Simulation summary

| Formula | System | Functional | Remark | Result |
|---|---|---|---|---|
| adsorbate-free Si(111) 2×2 reconstruction with adatoms and rest atoms | etch step CF3I(g) → CF3 (on 1 Si) + I (on 1 Si) (CF3I breaking its C-I bond), 1.54 nm² cell | transition-state theory on r2SCAN+rVV10 | not checked against measurements | log10 of the pseudo-first-order rate constant in s⁻¹ per free site, from the gas at 1 Torr and 250 °C 3.5; log10 of the pseudo-first-order rate constant in s⁻¹ per free site, from the gas at 1 Torr and 600 °C 3.0; log10 k (k in s⁻¹) at 25 °C, starting from the adsorbed state 7.5; log10 k (k in s⁻¹) at 250 °C, starting from the adsorbed state 9.8; log10 k (k in s⁻¹) at 600 °C, starting from the adsorbed state 11.0 |
| hydroxylated α-cristobalite SiO<sub>2</sub>(101) with 4.9 single silanols per nm² | reaction O-Cu(acac)* + N2H4 → O-Cu(NHNH2)* + Hacac (co-reactant's ligand exchange; following O-H* + Cu(acac)2 → O-Cu(acac)* + Hacac; the grafted Cu is bonded to one O of the surface), 1.63 nm² cell | transition-state theory on HSE06-D3(BJ)//r2SCAN+rVV10 | r2SCAN+rVV10 missed its lab check on barriers; the products lie above the transition state | lg(r/s⁻¹) per free surface site, gas → TS, 1 Torr, 300 °C -2.2; lg(r/s⁻¹) per free surface site, gas → TS, 1 Torr, 400 °C -1.6; log10 k (s⁻¹) for barrier crossing from the adsorbed state, 100 °C -9.5; log10 k (s⁻¹) for barrier crossing from the adsorbed state, 200 °C -4.8; log10 k (s⁻¹) for barrier crossing from the adsorbed state, 300 °C -1.6; log10 k (s⁻¹) for barrier crossing from the adsorbed state, 400 °C 0.6 |
| Si<sub>3</sub>N<sub>4</sub> (amorphous, surface F: 4.3 nm⁻², surface NH: 4.3 nm⁻²) | etch step H(g) → H (on the site's neighbour N), with none of the surface's bonds parted (the first reaction of H• near the Si-N back bond (to *NH) of (*N)2(*NH)SiF), near the site: one N that starts bonded to H at 1.01, Si at 1.69 and Si at 1.71 Å, 1.16 nm² cell | transition-state theory on HSE06-D3(BJ)//r2SCAN+rVV10 with a CCSD(T) cluster correction | this method missed its lab check on barriers; another bond may react more easily; its edge-sharing tetrahedra may be unusually reactive; one patch of a glass that a learned potential made; one site of one small amorphous model; semilocal DFT tends to lower or remove radicals' barriers; the surface is metastable, as it has a lower form | common logarithm of the rate in s⁻¹ per empty site for crossing the barrier from the gas at 1 Torr and 25 °C -12.8; common logarithm of the rate in s⁻¹ per empty site for crossing the barrier from the gas at 1 Torr and 250 °C -5.2; common logarithm of the rate in s⁻¹ per empty site for crossing the barrier from the gas at 1 Torr and 600 °C -1.2 |
| H-terminated Ge(111) (one H per surface Ge atom) | etch step (*Ge)GeHCl2 + HCl(g) → *GeH + GeHCl3(g) (HCl breaking the last Ge-Ge back bond), 1.25 nm² cell | transition-state theory on RPBE//r2SCAN+rVV10 | r2SCAN+rVV10 missed its lab check on barriers; a lower path may exist | common logarithm of the rate in s⁻¹ per empty site for crossing the barrier from the gas at 1 Torr and 25 °C -30.4; common logarithm of the rate in s⁻¹ per empty site for crossing the barrier from the gas at 1 Torr and 250 °C -16.1; common logarithm of the rate in s⁻¹ per empty site for crossing the barrier from the gas at 1 Torr and 600 °C -8.4 |